First-principles data

| Compound | Space group | Case | Method | DFT (RPBE) adsorption energy for C* [eV] |
|---|---|---|---|---|
| Eu2Pd2In | C2/c | (11-1) surface | RPBE | 3.39 |